With DFT (r2SCAN), we obtain for Ni6Pd2Hg2Zn5Al2 (space group Cmmm) a ρ of 9.87 g/cm³, an energy above the lowest-energy combination of other phases of 44 meV atom⁻¹, a cohesive energy (E_coh) of 3.39 eV/atom and an electronic density of states at the Fermi level N(EF) of 0.38 per eV per atom.

With DFT (r2SCAN), we obtain for TaNi2Pd (space group P4mm) a ρ of 12.81 g/cm³, an energy above the lowest-energy combination of other phases of 42 meV atom⁻¹, a cohesive energy (E_coh) of 5.69 eV/atom and an electronic density of states at the Fermi level N(EF) of 0.39 per eV per atom.

With DFT (r2SCAN), we obtain for Tl3Zr6N4 (space group P63/mmc) a ρ of 9.35 g/cm³, an energy above the lowest-energy combination of other phases of 82 meV atom⁻¹, a cohesive energy (E_coh) of 5.79 eV/atom and an electronic density of states at the Fermi level N(EF) of 0.55 per eV per atom.

Calculations on BaSrRhPdB2N2 (space group P-4m2) with DFT (r2SCAN) yield a ρ of 6.56 g/cm³, an energy above the lowest-energy combination of other phases of 81 meV atom⁻¹, a cohesive energy (E_coh) of 5.32 eV/atom and an electronic density of states at the Fermi level N(EF) of 0.12 per eV per atom.

With r2SCAN+rVV10, we obtain for hafnium trisulfide (space group P21/m) a ρ of 5.58 g/cm³, an energy above the lowest-energy combination of other phases of -39 meV atom⁻¹ and a cohesive energy (E_coh) of 5.37 eV/atom. In the lab, it shows a density of 5.7 g/cm³.

Calculations on NaOH·H2O (space group P21/c) with DFT (r2SCAN) yield a ρ of 1.74 g/cm³, an energy above the lowest-energy combination of other phases of -10 meV atom⁻¹ and a cohesive energy (E_coh) of 3.56 eV/atom. As measured, NaOH(H2O) (Pbca) has a density of 1710 kg/m³.

Calculations on SrLa2O4 (space group Fd-3m) with DFT (r2SCAN) yield a ρ of 5.19 g/cm³, an energy above the lowest-energy combination of other phases of 72 meV atom⁻¹ and a cohesive energy (E_coh) of 6.41 eV/atom.

With DFT (r2SCAN), we obtain for Y-123 (space group Pmmm) a ρ of 6.43 g/cm³, a cohesive energy (E_coh) of 5.12 eV/atom and an electronic density of states at the Fermi level N(EF) of 0.194 per eV per atom. In the lab, it shows a density of 6.38 g/cm³ (theoretical (fully dense) density).

Calculations on BaLa9Al2N8 (space group P4/nmm) with DFT (r2SCAN) yield a ρ of 6.06 g/cm³, an energy above the lowest-energy combination of other phases of 17 meV atom⁻¹, a cohesive energy (E_coh) of 5.44 eV/atom and an electronic density of states at the Fermi level N(EF) of 0.26 per eV per atom.

With DFT (r2SCAN), we obtain for ordered SrSe0.5S0.5 (space group R-3m) a ρ of 4.07 g/cm³, an energy above the lowest-energy combination of other phases of 6 meV atom⁻¹ and a cohesive energy (E_coh) of 4.68 eV/atom.

With DFT (r2SCAN), we obtain for La4Cu2Te3 (space group C2/m) a ρ of 6.62 g/cm³, an energy above the lowest-energy combination of other phases of 16 meV atom⁻¹, a cohesive energy (E_coh) of 4.64 eV/atom and an electronic density of states at the Fermi level N(EF) of 0.70 per eV per atom.

Calculations on manganese aluminum (space group C2/m) with DFT (r2SCAN) yield a ρ of 4.87 g/cm³, an energy above the lowest-energy combination of other phases of 25 meV atom⁻¹, a cohesive energy (E_coh) of 3.71 eV/atom and an electronic density of states at the Fermi level N(EF) of 0.35 per eV per atom. Experiment gives MnAl (τ (L1_0), P4/mmm) a density of 5.2 g/cm³.

Calculations on Na2La2Ti2GeO10 (space group I4/mmm) with DFT (r2SCAN) yield a ρ of 5.23 g/cm³, an energy above the lowest-energy combination of other phases of 19 meV atom⁻¹ and a cohesive energy (E_coh) of 6.07 eV/atom.

With DFT (r2SCAN), we obtain for BiRuS (space group Pc) a ρ of 9.60 g/cm³, an energy above the lowest-energy combination of other phases of 76 meV atom⁻¹ and a cohesive energy (E_coh) of 4.13 eV/atom.

Calculations on Sc4InN5 (space group I4/m) with DFT (r2SCAN) yield a ρ of 5.21 g/cm³, an energy above the lowest-energy combination of other phases of 59 meV atom⁻¹ and a cohesive energy (E_coh) of 5.95 eV/atom.

With r2SCAN+rVV10, we obtain for Pb5Bi4Te5 (space group Imm2) (spin-paired calculation) a ρ of 8.63 g/cm³ and a cohesive energy (E_coh) of 3.05 eV/atom.